Computed values

Ga$_{2}$PAs [P1], neutral $\mathrm{V_{As}}$ (site 1 of 4), 32-atom cell, chemical potentials of the pure elements by r2SCAN => E$_{form}$ 3.83 eV
Ni$_{2}$Co$_{2}$GeSi$_{3}$ [Pm], neutral $\mathrm{V_{Si}}$ (next to 4 Co, 2 Ge and 2 Ni), 32-atom cell, chemical potentials of the pure elements by r2SCAN+rVV10+SOC (remark: doubtful: it includes the strain energy of another functional's geometry) => E$_{form}$ 3.16 eV
GaSc$_{6}$YN$_{8}$ [Pmm2], neutral $\mathrm{Y_{Sc}}$ (site 5 of 6), 32-atom cell, chemical potentials of the pure elements by HSE06 (remark: doubtful: it includes the strain energy of another functional's geometry) => E$_{form}$ 1.10 eV
NbPd14Au [P4/mmm], neutral Pd vacancy (site 2 of 5), 32-atom cell, from the pure elements by r2SCAN+SOC => E$_{form}$ 1.19 eV
InBiNa$_{2}$Se$_{4}$ [P2/m], neutral $\mathrm{V_{Na}}$ (site 2 of 2), 32-atom cell, chemical potentials of the pure elements by r2SCAN+D3(BJ) => E$_{form}$ 3.15 eV
Ru$_{3}$WGe$_{4}$ [R3], neutral $\mathrm{V_{W}}$, 32-atom cell, chemical potentials of the pure elements by TM (remark: doubtful: it includes the strain energy of another functional's geometry) => E$_{form}$ 0.07 eV
TaHf$_{7}$C$_{6}$N$_{2}$ [Cm], neutral $\mathrm{V_{Hf}}$ (site 1 of 7), 48-atom cell, chemical potentials of the pure elements by PBEsol => E$_{form}$ 6.33 eV
Ca4SnP [P4/mmm], neutral Sn vacancy, 24-atom cell, from the pure elements by PBEsol => E$_{form}$ 3.16 eV
TaNi7As2 [I4/mmm], neutral Ta vacancy, 50-atom cell, from the pure elements by MACE-MPA-0 (machine-learned potential) => E$_{form}$ 2.66 eV
Ga$_{4}$NP$_{2}$Sb [P3m1], neutral $\mathrm{V_{Ga}}$ (next to 3 P), 32-atom cell, chemical potentials of the pure elements by HSE06 (remark: doubtful: it includes the strain energy of another functional's geometry) => E$_{form}$ 1.07 eV
RhZr$_{6}$As$_{2}$ [P31m], neutral $\mathrm{V_{Zr}}$ (13-fold site), 27-atom cell, chemical potentials of the pure elements by r2SCAN => E$_{form}$ 2.91 eV
CaY8 [I4/mmm], neutral C interstitial, 27-atom cell, Y-rich by MS-PBEl (remark: doubtful: it includes the strain energy of another functional's geometry) => E$_{form}$ -0.88 eV